DFT results

Compound	Space group	System	Method	Remark	Result
RhCoNi4Al6	Pmm2	neutral Ni vacancy (site 2 of 4), 24-atom cell	HSEsol	-	density of electronic states g(E) within roughly 0.4 eV on either side of the Fermi level 0.215 states/eV per atom; spin polarization near the Fermi level 16.76 %; total spin moment per cell 3.903 μ_B; highest spin magnetic moment among all atomic sites 1.455 μ_B
Pd₃Sn	I4/mmm	neutral Hᵢ defect, Pd-rich environment, 32 atoms per supercell	DFT (PBEsol)	-	ΔE_f 0.3 eV
MgScZr₂	-	(110)-oriented slab, ca. 9 Å thick, outermost magnesium exchanged for cadmium	HISS+SOC	-	density of electronic states g(E) within roughly 0.2 eV on either side of the Fermi level 0.949 states/eV per atom
Lu₂BiO₂	-	(101)-oriented slab, thickness ≈ 7 Å, indices referred to the ordered cell, La substituted for the outermost Lu	N12	doubtful	E_vac − E_F 1.6 eV
IrB	P-6m2	(11-20) surface, 4.5 Å film	SevenNet-0 (machine-learned potential)	-	specific surface energy 1.5 J m-2
Y₂Rh₂Au	P4/mbm	-	TM	doubtful: it includes the strain energy of another functional's geometry	formation enthalpy -0.7 eV/atom
K₂CaSn₂S₄ (1 0 0)	C2/m	d_slab = 13.0 Å	HISS	-	electron affinity 2.6 eV
YSc₂Ni₃	P4/mmm	-	PET-OMat-S (machine-learned potential)	-	compression modulus 96 GPa
Ru₂NiCu	P4/mmm	-	SevenNet-l3i5 (machine-learned potential)	-	atomic volume 13 A^3/atom
In₂Ga₄AlAs₇	R3m	-	HSEsol	-	calculated widest gap in the density of states around E_F 0.610 eV; calculated electronic gap between occupied and empty levels 0.610 eV
VW₂Ge₃Si₃ (1 1 0)	I4mm	d_slab = 9.1 Å	GAM	doubtful: it includes the strain energy of another functional's geometry	specific surface energy 2.6 J m-2
AlBN2	Imm2	Zn substituting for B (site 1 of 3), 25% Zn	mTASK	-	calculated electronic gap between occupied and empty levels 0.000 eV
Nb13W3	Amm2	neutral Nb vacancy (site 3 of 7), 32-atom cell, Nb-rich	r2SCAN meta-GGA	-	ΔE_f 3.3 eV
La₂Pd₄Ge₃Si	P4̄m2	In(Pd) defect (site 1 of 3), 1/16 substitution	r2SCAN meta-GGA	-	substitutional energy 0.6 eV
Zr₃TiN₄	Cmmm	neutral V(Zr) defect (site 1 of 2), 32 atoms/cell	HSE06 hybrid DFT	-	density of electronic states g(E) within roughly 0.4 eV on either side of the Fermi level 0.265 states/eV per atom
Sr₂Zn₄Ga₃Ge	C222	neutral Zn(Ga) defect (5-fold site), relative to the pure elements, supercell of 30 atoms	PET-OMAD-S (machine-learned potential)	-	ΔE_f 0.4 eV